Q: What does GGA-PBEsol give for rhombohedral Ru₃PtAl₄ (R-3m) (+1.5% (0001) biaxial strain, out-of-plane dimension fixed) (remark: doubtful: the average over energy may be far from the value at the Fermi level itself, and can even change the other way)?
A: The mean density of states in a window of roughly ±0.2 eV centred on E_F is 0.415 states/eV per atom.

Task: estimate the r²SCAN result for rhombohedral Mo₆Ni₇ (R-3m) (under uniaxial strain of +3% in the [1-100] direction).
Answer: lattice constant a 4.810 angstrom, c 25.42 angstrom, density 9.865 g/cc, mean nearest-neighbor separation 2.449 angstrom, smallest first-neighbour distance of molybdenum 2.405 angstrom and first-shell Mo bond distance (max.) 3.056 angstrom

Q: What does GGA-PBEsol give for orthorhombic HfBi₂ (Pnma)?
A: The mean density of states in a window of roughly ±0.4 eV centred on E_F is 0.337 states/eV per atom.

Task: estimate the LDA result for tetragonal Re₃Pb (P4mm).
Answer: mean density of states in a window of roughly ±0.4 eV centred on E_F 0.796 states/eV per atom

Task: estimate the LDA result for orthorhombic Co₃Ni (Pmmn).
Answer: mean density of states in a window of roughly ±0.2 eV centred on E_F 0.777 states/eV per atom, spin polarisation in the vicinity of the Fermi level -55.35 % and maximum spin magnetic moment on a single atom 1.569 μB

Q: What does PET-OMat-S (machine-learned potential) give for Nb4Sn4BiSb3 (I4mm)?
A: The average volume per atom is 23 Å3/atom.

Task: estimate the PET-OMAD-S (machine-learned potential) result for rhombohedral Hg₂Zn₃S₅ (R3m) (under uniaxial strain of -3% in the [1-100] direction).
Answer: average volume per atom 21 Å3/atom

Q: What does MACE-MPA-0 (machine-learned potential) give for rhombohedral Mg₄PdAg₂ (R-3m)?
A: The c44 is 20.11 GPa, the Poisson's ratio ν_H in the Hill approximation is 0.309, the aggregate compressional wave velocity V_P is 4.036 km/s, the transverse wave speed c_T in a polycrystalline solid is 2.122 km/s and the Θ_D (elastic) is 261.7 K.

Q: What does MS-PBEl give for tetragonal Nb₃TaTi₄ (P4/mmm) (constrained to the Nb₃TaMo₄ lattice)?
A: The mean density of states in a window of roughly ±0.2 eV centred on E_F is 1.848 states/eV per atom.

Task: estimate the GGA-PBEsol result for rhombohedral InGaMgO₄ (R3m).
Answer: computed lowest direct bandgap 2.227 eV

Task: estimate the SCAN result for MgZnS2 (P-4m2).
Answer: average volume per atom 21 Å3/atom

Task: estimate the HSE result for triclinic ZnTl₃AsSe₄ (P1) (under biaxial strain of +1% in the (001) plane).
Answer: computed lowest direct bandgap 0.772 eV, E_strained − E_unstrained 0.907 meV/atom and mean in-plane stress σ_∥ (positive = tensile) 0.519 GPa

Task: estimate the r²SCAN result for TiTaCr2C4 (R-3m) (remark: doubtful: a missing or small moment may come from starting with too little spin, or none).
Answer: formation enthalpy -0.3 eV/atom

Q: What does HSE give for Li7Nb12N24 (P-1) (on the lattice of Li7Nb12O24)?
A: The computed VBM–CBM gap is 0.0 eV.

Task: estimate the HSE result for orthorhombic La₃S₄ (Cmmm).
Answer: computed VBM–CBM gap 0.0 eV

Q: What does GGA-PBEsol give for orthorhombic La₂OsRhSi₄ (Amm2) (under uniaxial strain of -2% in the [100] direction)?
A: The computed VBM–CBM gap is 0.0 eV.

Q: What does HSE give for monoclinic Pd₅Zn (C2/m)?
A: The average volume per atom is 15 Å3/atom.

Task: estimate the MACE-MPA-0 (machine-learned potential) result for orthorhombic Co₄Ni₂Pd₃ (Immm).
Answer: formation enthalpy 0.1 eV/atom

Q: What does MACE-MPA-0 (machine-learned potential) give for orthorhombic K₆O₂ClBr (Cmmm)?
A: The average volume per atom is 28 Å3/atom.

Q: What does HSE06+D3(BJ) give for monoclinic GeSSe (P2)?
A: The computed lowest direct bandgap is 0.965 eV.

Task: estimate the mBJ result for hexagonal KLaO₂ (P6₃/mmc) (constrained to the KYO₂ lattice).
Answer: computed VBM–CBM gap 4.9 eV

Task: estimate the LDA result for hexagonal CeRhIn (P-62m) (under biaxial strain of +1.5% in the (0001) plane).
Answer: mean density of states in a window of roughly ±0.2 eV centred on E_F 1.819 states/eV per atom

Task: estimate the HSE12 result for monoclinic Ca₅MgTe₅S (Cm) (under biaxial strain of -0.75% in the (100) plane).
Answer: computed VBM–CBM gap 2.6 eV

Task: estimate the PBEsol+DMFT result for tetragonal TiAl₄ (I4/m).
Answer: maximum long-time d-shell magnetic moment in the paramagnetic phase 0.233 μB, instantaneous d-shell moment (maximum over sites) 1.679 μB and quasiparticle mass renormalization 1.117

Task: estimate the r²SCAN result for tetragonal Co₂Ag₂Cu₃ (I4mm) (remark: doubtful).
Answer: mean density of states in a window of roughly ±0.2 eV centred on E_F 0.500 states/eV per atom and spin polarisation in the vicinity of the Fermi level -48.01 %

Q: What does EAM (force field) give for CsCl-type PtTi (at a pressure of 16 GPa)?
A: The c11 is 188.7 GPa, the c12 is 211.4 GPa and the c44 is 90.57 GPa.

Task: estimate the CHGNet 0.3.0 (machine-learned potential) result for TiCo4Ir3 (I4/mmm) (at 9 GPa).
Answer: average volume per atom 12 Å3/atom

Task: estimate the PET-OMat-S (machine-learned potential) result for tetragonal AgCo₈ (I4/mmm).
Answer: G_VRH 78.34 GPa, polycrystalline Young's modulus (Hill) 202.6 GPa, c11 277.0 GPa, c12 83.14 GPa, c13 130.4 GPa and c33 228.8 GPa

Task: estimate the GFN1-xTB (tight binding) result for monoclinic Ag₈Cu (C2/m) (under biaxial strain of +4.5% in the (100) plane).
Answer: average volume per atom 19 Å3/atom

Task: estimate the MACE-MPA-0 (machine-learned potential) result for CsRbAgSb (P21/m).
Answer: B_0 15 GPa

Q: What does r²SCAN give for trigonal CaMgAu₂Si₂ (P-3m1)?
A: The density is 7.449 g/cc, the mean nearest-neighbor separation is 2.666 angstrom, the lattice constant a is 4.300 angstrom, the c is 7.161 angstrom and the mean bond length between the Au site and its 7 nearest neighbours is 2.730 angstrom.

Task: estimate the HSE06+D3(BJ) result for NbWMoSe6 (Cm) (at 3 GPa).
Answer: computed VBM–CBM gap 0.0 eV